Calculated properties

- Fe₃Co₄Si (I4/mmm, no. 139): PET-OMat-S (machine-learned potential) volume 11.3 Å³/atom
- Nb₂Co₄Si₃ (P3̄m1, no. 164): GGA-PBEsol volume 12.5 Å³/atom
- AgIn₄ (R3̄m, no. 166): r²SCAN volume 24.1 Å³/atom
- Be2CuScTe4 (I-42m): HSE volume 26.3 Å³/atom
- P₂Br₃I₃ (P6̄, no. 174), at 3 GPa: LDA volume 26.8 Å³/atom
- Ba₂MnNbO₆ (Fm3̄m, no. 225): GGA-PBEsol (remark: not the ground state) volume 13.0 Å³/atom
- Sc₄Ag₂MgAl (R3̄m, no. 166), +0.75% [112̄0] uniaxial strain: GGA-PBEsol volume 20.1 Å³/atom
- SrAl₂SnO₆ (P4/mmm, no. 123): rigid-ion Morse (force field) volume 10.4 Å³/atom
- CdPb₄Se₅ (I4/mmm, no. 139): HSE volume 28.4 Å³/atom
- Pd₈CuAuIn₆ (I4/mmm, no. 139): PET-OMat-S (machine-learned potential) volume 17.3 Å³/atom
- Zn₄BiAs₂ (P1, no. 1): GGA-PBEsol volume 20.1 Å³/atom
- BaGaGeF (P4/nmm, no. 129): GGA-PBEsol volume 21.6 Å³/atom